First-principles data

formula, system, method, remark, lower limit of log10 of the uptake-rate ratio W(110)/Si₃N₄ at 150 °C, lower limit of log10 of the uptake-rate ratio W(110)/Si₃N₄ at 250 °C, lower limit of log10 of the uptake-rate ratio W(110)/Si₃N₄ at 350 °C, upper limit of log10 of the uptake rate on W(110) over that on Si₃N₄ at 150 °C, upper limit of log10 of the uptake rate on W(110) over that on Si₃N₄ at 250 °C, upper limit of log10 of the uptake rate on W(110) over that on Si₃N₄ at 350 °C
"clean W(110) vs. a-Si₃N₄, σ(NH₂) = 4.3 nm⁻², σ(NH) = 4.3 nm⁻²", "initial uptake of HfCl4 after the inhibitor acetylacetone (enol) (100 Pa; a full layer wherever it stays), P_prec = 10 Pa", transition-state theory on rev-vdW-DF2//r2SCAN+rVV10 (no better than guessing on published processes), "this method missed its lab check on sticking probabilities; first steps on ideal surfaces, not a film's selectivity; one patch of a glass that a learned potential made; the limits are for a further step that takes 1 s or no time; the slab has a lower form; this approach missed its lab check on selectivity; uptake on Si3N4 may be too high; uptake on W(110) is rough", -18.6, -18.5, -18.3, -10.7, -9.6, -8.8